Computed values

europium orthosilicate (space group P21/c, #14) was studied in r²SCAN, where its ρ equals 6.79 g/cm^3, its signed distance to the hull of all other phases (positive above) equals -53 meV/atom and its cohesive energy equals 6.14 eV atom⁻¹. When it is measured, the density is 6.67 g/cm³ (monoclinic, single crystal, 293 K).